DFT results

Calculations on a (100)-oriented surface of Cu<sub>3</sub>O<sub>2</sub>(BO<sub>3</sub>) (space group P2<sub>1</sub>/c) with RPBE (remark: on (100), next to Cu) yield an E<sub>a</sub>(H<sub>2</sub>(g) dissociative adsorption, RPBE) of 0.50 eV and a RPBE transition-state energy for H<sub>2</sub> dissociation of 0.50 eV.
With r2SCAN meta-GGA, we obtain for Ba<sub>8</sub>HfW<sub>16</sub>O<sub>51</sub>(TeO<sub>3</sub>)<sub>7</sub> (space group Cm) a formation energy per atom of -2.36 eV/atom.
Calculations on Sn<sub>7</sub>W<sub>8</sub>TcO<sub>32</sub> (space group C2) with HSE06 hybrid DFT yield a theoretical energy gap of 1.71 eV.
Calculations on Ba2YMn3O8 (space group #123) with r2SCAN meta-GGA yield a formation energy per atom of -2.74 eV/atom.